First-principles data

Crystal & Symmetry & System & Method & Remark & Result & lab value \\
\hline
In2AsN & P4/mmm & at 4 GPa & r²SCAN+SOC & - & cell volume per atom 17.5 Å3/atom & - \\
Sc2SnTe & R3m, rhombohedral & - & MS0 & - & cell volume per atom 26.0 Å3/atom & - \\
B2 RuAl & Pm-3m & - & r2SCAN & - & incompressibility 223 GPa & bulk modulus 208 GPa \\
HfW2C3 & P-3m1, trigonal & - & HISS+SOC & - & mean density of states in a window of roughly ±0.2 eV centred on E_F 0.381 states/eV per atom & - \\
RuCo5 & Cmmm, orthorhombic & - & MACE-MPA-0 (machine-learned potential) & - & ΔE_f 0.11 eV atom⁻¹ & - \\
YRuGa5 & P4/mmm, tetragonal & - & PBEsol & - & cell volume per atom 17.7 Å3/atom & - \\
VMo & Cmmm, orthorhombic & - & PET-OMAD-S (machine-learned potential) & - & Hill shear modulus 61.57 GPa; aggregate Young's modulus Y (VRH) 168.7 GPa; ν_H 0.370; polycrystalline longitudinal sound velocity 5.879 km/s; transverse wave speed c_T in a polycrystalline solid 2.669 km/s; Θ_D (elastic) 370.7 K & - \\
InGe2 & C2/m, monoclinic & - & HSE06 & - & cell volume per atom 21.3 Å3/atom & - \\
rock-salt zirconium nitride & Fm-3m, cubic & under +4.5% shear between [001] and [110] & r2SCAN & doubtful & E_strain 8.656 meV/atom & - \\
Ca2Au & Cmce, orthorhombic & - & HSE06 & - & cell volume per atom 34.6 Å3/atom & - \\
Cu3Au-type PtNi3 & - & biaxially strained by -2% in the (110) plane & PBEsol & - & cell volume per atom 11.4 Å3/atom & - \\
ZrTaFe2 & P4/mmm, tetragonal & lattice fixed to that of ZrTaRu2 & HISS & doubtful & frequency of the lowest Γ-point optical mode (negative values denote imaginary frequencies) -107.8 cm-1 & - \\
NbSe2 & P63/mmc & - & r²SCAN+D3(BJ) & - & ΔE_f -0.97 eV atom⁻¹ & - \\
TiSeTe & F-43m & - & PBEsol & - & mean density of states in a window of roughly ±0.4 eV centred on E_F 0.525 states/eV per atom; Hill shear modulus 15.06 GPa; aggregate Young's modulus Y (VRH) 40.41 GPa; elastic stiffness coefficient c11 58.79 GPa; elastic stiffness coefficient c12 34.45 GPa; elastic stiffness coefficient c44 17.36 GPa & - \\
Hg3Zn3Se4Te2 & Cm, monoclinic & at p = 1 GPa & r²SCAN+D3(BJ) & - & cell volume per atom 27.0 Å3/atom & - \\
RbNaMg2P2 & P4mm & - & PET-MAD-S 1.6+D3(BJ) (machine-learned potential) & - & elastic stiffness coefficient c44 12.14 GPa; ν_H 0.217; polycrystalline longitudinal sound velocity 4.566 km/s; transverse wave speed c_T in a polycrystalline solid 2.744 km/s; Θ_D (elastic) 311.9 K & - \\
Sc4InAl2N7 & R3m, rhombohedral & - & PET-MAD-S 1.6 (machine-learned potential) & - & incompressibility 212 GPa & - \\
MoNiGe & P-6m2, hexagonal & - & PBEsol & without LO-TO splitting & highest Γ-point phonon frequency 286 cm-1 & - \\
ZrNbN2 & Pmma, orthorhombic & - & PET-OMat-S (machine-learned potential) & - & cell volume per atom 11.5 Å3/atom & - \\
ScGaCO & R-3m & - & PBEsol & - & ΔE_f -1.43 eV atom⁻¹ & - \\
platinum diselenide (PtSe2) & R-3m, rhombohedral & at p = 2 GPa & HSE06+D3(BJ) & - & mean density of states in a window of roughly ±0.2 eV centred on E_F 0.044 states/eV per atom & - \\
LiGaSSe & I212121 & -3% biaxial strain in the (010) plane, other dimensions held & HSE06 & - & calculated band gap E_g 3.86 eV & - \\
Cd2Zn2S3Se & Pmm2, orthorhombic & - & SCAN & - & cell volume per atom 22.9 Å3/atom & - \\
CsLuScF7 & Amm2, orthorhombic & - & SOGGA & - & ΔE_f -3.75 eV atom⁻¹ & - \\